First-principles data

Formula; Symmetry; Case; Functional; Vacuum work function [eV]; observed
LiCu2Si (1 1 0); Fm-3m; -; r2SCAN; 4.14; -
Mn3Ga2Al (1 5 1); Cmmm; -; r2SCAN; 4.43; -
9R Li (0001); R-3m; -; r2SCAN+rVV10; 3.29; Li (bcc, Im-3m): work function 2.93 eV (298 K)
A15 Zr3Au (2 1 1); -; -; r2SCAN+rVV10; 3.71; -
Ta4C3 (1 0 1); C2/m; -; r2SCAN; 3.83; -
ScZr4N4 (0 0 1); C2/m; -; r2SCAN; 3.26; -
HfGeTe (0 0 1); P4/nmm; -; r2SCAN+rVV10; 4.83; -
La2Y2O; P4/mmm; (111) surface; r2SCAN+rVV10; 3.33; -
ZrTiCo (0 1 2); Pnma; no spin; r2SCAN; 3.54; -
InSn2Te3 (10-12); P-3m1; -; r2SCAN+rVV10; 4.41; -
TaCo2B2 (1 1 2); I4/mmm; no spin; r2SCAN; 4.95; -
gamma′-Fe4N; Pm-3m; (111) surface; r2SCAN; 5.12; -
Mg2Ni2Sn; P-3m1; (11-20) surface, no spin; r2SCAN+rVV10; 4.29; -
Ti4TaOs (1 0 1); C2/m; -; r2SCAN; 3.65; -
Pd4Cu3Al2 (1 0 7); I4/mmm; -; PBEsol; 4.85; -
YMg2In3 (1 1 1); Pmmm; -; r2SCAN; 3.46; -
PaPt2Al (10-13); P6_3/mmc; -; r2SCAN; 3.73; -
TbPtIn; P-62m; (30-32) surface; r2SCAN; 3.72; -
La4Zn2O (1 1 2); I4/mmm; -; r2SCAN+rVV10; 3.26; -
PrRh3B (2 2 1); Pm-3m; -; r2SCAN; 3.78; -
LuNi5 (20-21); P6/mmm; -; r2SCAN; 4.10; -
SrPtCd (1 0 1); Pnma; -; r2SCAN; 2.64; -
La5As4Br (3 1 0); I4/m; -; r2SCAN+rVV10; 2.77; -
Mg8In (1 3 0); C2/m; -; r2SCAN; 3.69; -
TiCu3Zn (1 1 0); Cmcm; -; r2SCAN; 4.04; -
AcGe2 (1 1 2); I4_1/amd; -; r2SCAN; 3.57; -
Pt3AuBi8 (10-11); R-3; -; r2SCAN; 4.25; -
Cr2B (1 0 1); I4/mcm; no spin; r2SCAN; 4.25; Cr2B (phase not stated): work function 2.58 eV (298 K)
Cu2InS3 (1 0 0); Fdd2; -; r2SCAN; 5.58; -
A15 V3Co (1 1 1); -; no spin; r2SCAN; 3.89; -
B2 CoAl (1 1 0); Pm-3m; -; r2SCAN+rVV10; 5.05; -
Mn2Pd5Zn (0 1 0); Pbam; -; r2SCAN; 4.40; -